DFT results

Formula	Case	Theory	Remark	Result
hydroxylated monoclinic ZrO2(-111) with 4.5 bridging OH nm⁻²	reaction [C2H5O]* + Ru(tmm)(CO)3 → [C2H5O]Ru(tmm)(CO)2* + CO (Ru(tmm)(CO)3 = tricarbonyl(trimethylenemethane)ruthenium) at a full inhibitor layer of ethanol (bound by EtOH + OH* → C2H5O* + H2O; 4.5 per nm²), 1.33 nm² slab cell, gas phase at 10 Pa	transition-state theory on optB88-vdW//r2SCAN+rVV10	not checked against measurements; an unconfirmed saddle; with estimated vibrations	log10 of the net rate per site in s⁻¹ at 150 °C, for this reaction in the absence of competing ones -20.1; log10 of the net rate per site in s⁻¹ at 250 °C, for this reaction in the absence of competing ones -16.4; log10 of the net rate per site in s⁻¹ at 350 °C, for this reaction in the absence of competing ones -13.9
clean (0001) surface of ruthenium	reaction [C2H4S2]H* + Hf(NMe2)4 → [C2H4S2]Hf(NMe2)3* + HNMe2 (Hf(NMe2)4 = tetrakis(dimethylamido)hafnium) at a full inhibitor layer of 1,2-ethanedithiol (bound by ethanedithiol → C2H5S2* + ½ H2; 3.2 per nm²), less one molecule per cell,, 1.57 nm² slab cell, gas phase at 10 Pa	transition-state theory on rev-vdW-DF2//r2SCAN+rVV10	not checked against measurements; with estimated vibrations	log10 of the net rate per site in s⁻¹ at 150 °C, for this reaction in the absence of competing ones 2.1; log10 of the net rate per site in s⁻¹ at 250 °C, for this reaction in the absence of competing ones 0.4; log10 of the net rate per site in s⁻¹ at 350 °C, for this reaction in the absence of competing ones -0.7
bare Cu(111)	reaction Cu(hfac)2 → Cu(hfac)* + hfac* (Cu(hfac)2 = bis(hexafluoroacetylacetonato)copper) at a full inhibitor layer of aniline (bound by aniline → C6H6N* + ½ H2; 5.4 per nm²), less one molecule per cell,, 1.48 nm² cell, gas at 10 Pa	transition-state theory on r2SCAN+rVV10	not checked against measurements; a lower path may exist; crowded by its periodic images; from a constrained structure, not a true saddle; other bonds change too; the final products' energy is unknown; with estimated vibrations	log10 of the net rate per site in s⁻¹ at 150 °C, for this reaction in the absence of competing ones -52.5; log10 of the net rate per site in s⁻¹ at 250 °C, for this reaction in the absence of competing ones -42.6; log10 of the net rate per site in s⁻¹ at 350 °C, for this reaction in the absence of competing ones -35.9
clean (110) surface of tungsten	MoCl5 adsorbed on a full inhibitor layer of 1,2-ethanedithiol (bound by ethanedithiol → C2H5S2* + ½ H2; 3.4 per nm²), less one molecule per cell,, 1.48 nm² slab cell, gas phase at 10 Pa	transition-state theory on optB88-vdW//r2SCAN+rVV10	not checked against measurements; the inhibitors move aside, over an unknown barrier; with estimated vibrations	log10(θ) at adsorption-desorption equilibrium for the intact molecule, 400 °C, reactions ignored 0.0
a-HfO2 (6.7 OH/nm²)	reaction O-[C6H12BO2]* + HfCl4 → O-HfCl3* + [C6H12BO2]Cl at a full inhibitor layer of pinacolborane (bound by HBpin + H* → BC6H12O2* + H2; 3.3 per nm²), 1.19 nm² slab cell, gas phase at 10 Pa	transition-state theory on HSE06-D3(BJ)//r2SCAN+rVV10	not checked against measurements; a surface atom is drawn up, over an unknown barrier; an unconfirmed saddle; includes a rearrangement of the surface; one patch of a glass that a learned potential made; other bonds change too; the top may be a constrained point on the way into the layer; with estimated vibrations	log10 of the net rate per site in s⁻¹ at 150 °C, for this reaction in the absence of competing ones -14.4; log10 of the net rate per site in s⁻¹ at 250 °C, for this reaction in the absence of competing ones -11.9; log10 of the net rate per site in s⁻¹ at 350 °C, for this reaction in the absence of competing ones -10.2
bare (100) face of TiN	Mo(CO)6 adsorbed on a full inhibitor layer of 1,2,4-triazole (bound by triazole → C2H2N3* + ½ H2; 5.6 per nm²), simulation cell cross-section 1.78 nm²	optB88-vdW//r2SCAN+rVV10	not checked against measurements	molecular adsorption energy (negative if bound) -0.74 eV
hydroxylated rutile SnO2(110) surface, terminal OH density 4.7 nm⁻² and bridging OH density 4.7 nm⁻²	reaction O-H* + MoCl5 → O-MoCl4* + HCl at a full inhibitor layer of (dimethylamino)trimethylsilane (bound by SiMe3(NMe2) + H* → SiC3H9* + C2H7N; 2.3 per nm²), simulation cell cross-section 1.29 nm²	r2SCAN+rVV10	not checked against measurements; sensitive to the slab's thickness	energy of the separated products relative to the separated reactants 1.33 eV
hydrogen-passivated Si0.5Ge0.5(100)-(2×1) surface with a single H on every dimer atom	reaction Si-H* + GeCl4 → Si-GeCl3* + HCl, simulation cell cross-section 1.22 nm²	rev-vdW-DF2//r2SCAN+rVV10	not checked against measurements; one random arrangement of the alloy; other bonds change too	E(adsorbed products) − E(separated reactants) -0.49 eV; energy of the separated products relative to the separated reactants -0.38 eV; desorption energy E_des of the gas-phase product 0.12 eV
clean (110) surface of molybdenum	reaction MoCl5 → MoCl4* + Cl* at a full inhibitor layer of phenylphosphonic acid (bound by PhPO3H2 → PC6H6O3* + ½ H2; 2.0 per nm²), less one molecule per cell,, simulation cell cross-section 1.54 nm²	r2SCAN+rVV10	not checked against measurements	E(adsorbed products) − E(separated reactants) -7.17 eV
distorted cubic TaN(100), bare	reaction MoO2(acac)2 → C10H13MoO6* + H* (by C-H scission, with the H going to the surface's N; MoO2(acac)2 = bis(acetylacetonato)dioxomolybdenum), simulation cell cross-section 1.54 nm²	r2SCAN+rVV10	this method missed its lab check on barriers; crowded by its periodic images; other bonds change too; the ideal slab's distortion is peculiar to this cell	largest step barrier relative to a minimum on the path 1.07 eV
Cu2O(100) with 5.6 bridging OH per nm² (a model of copper's native oxide), carrying the product of O-H* + MoO2(acac)2 → O-MoO2(acac)* + Hacac	H2 adsorbed, 1.43 nm² cell	transition-state theory on r2SCAN+rVV10	not checked against measurements; the precursor's own reaction is doubtful	activation energy for molecular desorption from the Arrhenius equation at 250 °C 0.02 eV; log10 A (s⁻¹), molecular desorption, 250 °C 13.2; 150 °C rate constant for desorption as the intact molecule, as log10(k/s⁻¹) 12.9; 250 °C rate constant for desorption as the intact molecule, as log10(k/s⁻¹) 13.0; 350 °C rate constant for desorption as the intact molecule, as log10(k/s⁻¹) 13.0; 450 °C rate constant for desorption as the intact molecule, as log10(k/s⁻¹) 13.0
bare TiSi2 (C54) (001)	reaction Hf(MeCp)2Me2 → C14H19Hf* + H* (by C-H scission; Hf(MeCp)2Me2 = dimethylbis(methylcyclopentadienyl)hafnium), simulation cell cross-section 1.57 nm²	RPBE//r2SCAN+rVV10	r2SCAN+rVV10 missed its lab check on barriers; the slab has a lower form	transition-state level, with the zero of energy at the separated reactants 1.12 eV
model Ru native oxide: disordered RuO2 overlayer on Ru(0001), 3.8 OH per nm²	reaction O-H* + Hf(NEtMe)4 → O-Hf(NEtMe)3* + HNEtMe (Hf(NEtMe)4 = tetrakis(ethylmethylamido)hafnium), simulation cell cross-section 1.57 nm²	optB88-vdW//r2SCAN+rVV10	not checked against measurements; its electronic state is in doubt; one patch of a glass that a learned potential made	E(adsorbed products) − E(separated reactants) -3.20 eV; energy of the separated products relative to the separated reactants -1.71 eV; annealed-surface reaction energy, separated reactants to separated products -2.09 eV; desorption energy E_des of the gas-phase product 1.49 eV
Si(100)-(2×1):NH2,H (one pair per dimer, NH2 confined to one side of the dimer row)	tricarbonyl(2,3-dimethylbutadiene)ruthenium adsorbed, simulation cell cross-section 1.18 nm²	r2SCAN+rVV10	not checked against measurements	molecular adsorption energy (negative if bound) -0.62 eV
methylated amorphous SiO2 (a model of SiOCH), with 2.8 Si-CH3 and 1.4 OH per nm²	reaction Ru(tmm)(CO)3 → Ru(tmm)(CO)2* + CO (Ru(tmm)(CO)3 = tricarbonyl(trimethylenemethane)ruthenium) at a full inhibitor layer of (tert-butyl)(dimethylamino)dimethylsilane (bound by SiMe2(tBu)(NMe2) + H* → SiC6H15* + C2H7N; 0.7 per nm²), 1.45 nm² cell	HSE06-D3(BJ)//r2SCAN+rVV10	not checked against measurements; a spectator ligand has slipped on or left its metal; from a constrained structure, not a true saddle; one patch of a glass that a learned potential made; the constraint may raise the top; the slab may have a lower form; the true top may be higher	transition-state level, with the zero of energy at the separated reactants 1.77 eV; energy barrier with respect to the adsorbed state 2.41 eV; ETS(inhibited) − ETS(uninhibited), each at its best site 0.62 eV
OH-terminated wz-CoO(0001), 5.7 bridge-bonded OH per nm², a model for cobalt's native oxide	reaction [C2H5O]* + Hf(NMe2)4 → NMe2* + [C2H5O]Hf(NMe2)3 (Hf(NMe2)4 = tetrakis(dimethylamido)hafnium) at a full inhibitor layer of ethanol (bound by EtOH + OH* → C2H5O* + H2O; 5.7 per nm²), simulation cell cross-section 1.40 nm²	HSE06-D3(BJ)//r2SCAN+rVV10	not checked against measurements; an unconfirmed saddle	transition-state level, with the zero of energy at the separated reactants 1.36 eV; energy barrier with respect to the adsorbed state 2.04 eV